Computed values

crystal	symmetry	case	theory	remark	result
baddeleyite-type HfO2	-	C_O–Si_Hf, charge -1, spin 1/2, on the O site with 4 Hf at a mean 2.20 Å, about C1 symmetry, nucleus: Hf with 6 O at 2.02 to 2.31 Å and 1 C at 2.33 Å, 2.33 Å from the atom with the most spin	PBEsol on HSE06 geometries	this charge is never the stable one	local spin population from Voronoi analysis 0.022 electrons
4H-SiC	P63mc	B on Si's site next to Mg on Si's site, 4H polytype, charge +1, spin 1, on the quasi-cubic site of Si and the quasi-cubic site of Si, about C1 symmetry, nucleus: Si with 4 C at 1.85 to 1.88 Å, 1.85 Å from the atom with the most spin	HSE06	-	local spin population from Voronoi analysis -0.003 electrons; s-orbital spin population in the atom's PAW sphere -0.003 electrons; net p-electron spin within the atom's projector augmented-wave sphere -0.007 electrons; integrated d spin density inside the atomic PAW sphere 0.008 electrons